DFT results

SiMeCl3 adsorbed on bare Mo(110), undissociated, 0.89 molecules/nm² by r2SCAN+rVV10 (remark: this method missed its lab check; at best metastable, as a reacted form is lower in r2SCAN+rVV10) -> adsorption energy (negative if bound) -0.81 eV
RuO3 adsorbed on Ru(10-11) by RPBE//rev-vdW-DF2 (remark: the same calculation in rev-vdW-DF2 missed its lab check) -> adsorption energy (negative if bound) -3.97 eV, formation energy (against Ru(s), H2O(g) and H2(g)) 1.55 eV
Al(NMe2)3 adsorbed on α-quartz SiO2(0001) with 9.7 geminal silanols per nm², undissociated, 0.70 molecules/nm² by rev-vdW-DF2//r2SCAN+rVV10 (remark: the same calculation in r2SCAN+rVV10 missed its lab check; counts from the monomer, though the vapour can be largely dimers; at best metastable, as a reacted form is lower in r2SCAN+rVV10) -> adsorption energy (negative if bound) -0.31 eV
NH3 adsorbed on N-terminated ε-TaN(10-11) by RPBE//rev-vdW-DF2 (remark: the same calculation in rev-vdW-DF2 missed its lab check) -> adsorption energy (negative if bound) -1.22 eV